Computed values

At the DFT-HSE06 level, LuSc2CuO6 (P-1, #2) shows a mean nearest-neighbour (NN) distance of scandium for a coordination number of 6 of 2.183 angstrom.

According to MACE-MPA-0 (machine-learned potential), YHfIr2 (Immm, #71) (remark: doubtful) has an average volume per atom of 19.0 Å3/atom.

At the DFT-HSE06 level, NiBiF5 (C2/c, #15) (remark: not the ground state) shows a calculated largest gap near EF of 5.101 eV, a calculated energy separation between the highest filled and lowest empty states of 5.101 eV and a maximum atom-resolved spin moment of 1.800 μ_B.

At the DFT (LDA) level, the (11-20) surface of SrCuGe (P63/mmc) (8.3 Å film) shows a near-Fermi-level density of states (DOS, window half-width ≈ 0.2 eV) of 0.902 states/eV per atom.

At the SCAN+rVV10 level, Y6Ag4AlGa (I4/mmm, #139) (remark: doubtful: it includes the strain energy of another functional's geometry) shows a formation energy from the elements of -0.48 eV per atom.

At the DFT (LDA) level, tin at the indium position (next to 1 As and 3 Sb) in In3AlAs2Sb2 (R3m, #160) (site fraction 1/12) shows a calculated energy separation between the highest filled and lowest empty states of 0.000 eV.

At the r²SCAN+SOC level, a neutral tantalum vacancy defect (next to 8 Rh and 4 Ta) in Ta3IrRh2 (P4/mmm, #123) (24-atom supercell, elemental reference states) (remark: doubtful: it includes the strain energy of another functional's geometry) shows a formation energy of 2.11 eV.

At the MGGAC level, the neutral hydrogen interstitial in CsNaC2 (Pbcm, #57) (calculated in a cell of 32 atoms) shows a total magnetic moment per cell of 1 μ_B and a maximum atom-resolved spin moment of 0.097 μ_B.

At the DFT (LDA) level, YNi2Zn4 (I4/mmm, #139) (remark: doubtful: it includes the strain energy of another functional's geometry) shows a formation energy from the elements of -0.31 eV per atom.

At the DFT-r2SCAN level, a neutral Ge vacancy in CuGe (P63/mmc) (32-atom cell) shows a near-Fermi-level density of states (DOS, window half-width ≈ 0.4 eV) of 0.316 states/eV per atom.

According to r²SCAN+D3(BJ), H3OBr (R3m) has a calculated largest gap near EF of 5.015 eV and a calculated energy separation between the highest filled and lowest empty states of 5.015 eV.

According to HSE12, Pd3In (Pm-3m, #221) has a near-Fermi-level density of states (DOS, window half-width ≈ 0.4 eV) of 0.414 states/eV per atom.

According to BLYP, germanium at the carbon position (3-fold site) in CsC2N5 (C2/c, #15) (25% Ge doping) has a calculated largest gap near EF of 2.603 eV and a calculated energy separation between the highest filled and lowest empty states of 2.603 eV.

According to DFT (LDA), Al substituting for Ga (next to 1 As and 3 Sb) in InGa3As3Sb (P3m1) (1 in 12) has a calculated energy separation between the highest filled and lowest empty states of 0.000 eV.

At the r²SCAN+SOC level, the (0001) surface of rhodium (Rh) (R-3m, #166) (film thickness 13.1 Å) shows a near-Fermi-level density of states (DOS, window half-width ≈ 0.2 eV) of 1.652 states/eV per atom.

According to DFT-PBEsol, a (10-10)-oriented AuBi surface (P6_3/mmc, #194) (film thickness 7.9 Å) has a calculated electronic band gap of 0.00 eV.